Calculated properties

Compound; Space group; System; Functional; Density of states within about 0.2 eV of the Fermi level [states/eV per atom]
hcp Ir; P63/mmc; at 15 GPa; TPSS; 1.108